First-principles data

r2SCAN+rVV10 gives C14H40Si6 (P-1) an electron mass (at 15° from [1−1−1]) of 0.52 m_e, an electron mass (at 13° from [11−1]) of 0.77 m_e and an electron mass (at 6° from [111]) of 0.96 m_e.
r2SCAN meta-GGA gives BaSi2O2N2 (Pbcn) an electron mass (along c) of 0.45 m_e, an electron mass (along b) of 0.45 m_e and an electron mass (along a) of 30 m_e.